Calculated properties

monoclinic GaIn₃P₄ (space group Cm), ε_[001] = -0.5%, uniaxial
functional: r2SCAN
E_strain: 0.220 meV per atom
σ_uniaxial (tensile > 0): -0.528 GPa

cubic AsO₃Pb (space group Fm-3m), P = 4 GPa
functional: PBEsol
min. optical phonon freq. at Γ (imag. as negative): -131.3 1/cm

hexagonal PbRh (space group P6₃/mmc)
functional: PBEsol
min. optical phonon freq. at Γ (imag. as negative): 103.5 1/cm

rhombohedral AsCuF₄ (space group R-3m)
functional: PBE
V/N: 13 Å^3/atom